Simulation summary

1. Mg-Hf-In compound Mg4HfIn5 (P4/mmm, #123): r2SCAN main component Vzz of the EFG tensor at Hf 16.5 ×10²¹ V/m², asymmetry parameter η of the Hf EFG tensor 0.00, Hf quadrupolar coupling constant CQ (absolute value) 1345 MHz, highest-frequency Hf NQR line 288 MHz
2. thallium iron bromide (TlFeBr4) (Pnna, #52): r²SCAN+U+rVV10 main component Vzz of the EFG tensor at Tl -2.07 ×10²¹ V/m², asymmetry parameter η of the Tl EFG tensor 0.61, main component Vzz of the EFG tensor at Fe -1.51 ×10²¹ V/m², asymmetry parameter η of the Fe EFG tensor 0.51
3. Na5SiP3 (P21/c, #14): r2SCAN main component Vzz of the EFG tensor at Si -1.50 ×10²¹ V/m², asymmetry parameter η of the Si EFG tensor 0.94
4. K2RaSnPo4 (I-42m, #121): r²SCAN+rVV10 main component Vzz of the EFG tensor at Sn 0.47 ×10²¹ V/m², asymmetry parameter η of the Sn EFG tensor 0.00, main component Vzz of the EFG tensor at Po 125 ×10²¹ V/m², asymmetry parameter η of the Po EFG tensor 0.13
5. C9H11NO3S (P21/m, #11): r²SCAN+rVV10 main component Vzz of the EFG tensor at N -7.14 ×10²¹ V/m², asymmetry parameter η of the N EFG tensor 0.34, N quadrupolar coupling constant CQ (absolute value) 3.53 MHz, highest-frequency N NQR line 2.94 MHz, main component Vzz of the EFG tensor at S -19.0 ×10²¹ V/m², asymmetry parameter η of the S EFG tensor 1
6. NiCr(PO4)2 (P21/m, #11): r²SCAN+U main component Vzz of the EFG tensor at Ni -6.26 ×10²¹ V/m², asymmetry parameter η of the Ni EFG tensor 0.08, Ni quadrupolar coupling constant CQ (absolute value) 24.5 MHz, highest-frequency Ni NQR line 12.3 MHz, main component Vzz of the EFG tensor at Cr 5.97 ×10²¹ V/m², asymmetry parameter η of the Cr EFG tensor 0.72
7. lead manganese platinum oxide (PbMnPtO6) (P-31c, #163): r2SCAN main component Vzz of the EFG tensor at O -12.7 ×10²¹ V/m², asymmetry parameter η of the O EFG tensor 0.48, O quadrupolar coupling constant CQ (absolute value) 7.89 MHz, highest-frequency O NQR line 2.27 MHz
8. strontium sulfide (Sr2S) (P4/nmm, #129): r²SCAN+rVV10 main component Vzz of the EFG tensor at S -0.38 ×10²¹ V/m², asymmetry parameter η of the S EFG tensor 0.00, S quadrupolar coupling constant CQ (absolute value) 0.641 MHz, highest-frequency S NQR line 0.321 MHz